First-principles data

compound, symmetry, system, theory, formation energy [eV per atom], experiment
CuSiAsTe, Pmn21, -, r²SCAN, -0.09, -
Bi3Sc3Mo2Se10S3, P312, -, HSE06+D3, -1.03, -
Pt2Ir2RhNi, P2/m, -, LDA, 0.00, -
Ag3Mg3La2CaAs6, P31m, -, r²SCAN, -0.95, -
trigonal Se, P3121, -, r2SCAN+rVV10, 0.00, "Se (amorphous): formation enthalpy = 1.2 kcal/mol (298 K, glassy)"
MgSb6, C2/m, -, r2SCAN+rVV10, 0.05, -
Sc4SiS2, Cmcm, -, r²SCAN, -1.49, -
IrAlGa2O6, P21/m, -, HSE06, -1.88, -
Mo4MnMg2Ba8LiO24, I4/mmm, -, r2SCAN+U, -2.76, -
Pt10As3Te17, Pm, spin polarisation off, r²SCAN, -0.40, -
Ho5Tm3Os2Al2, F-43m, -, r²SCAN, -0.37, -
ordered K0.125Na0.875, Fm-3m, -, r²SCAN, 0.03, -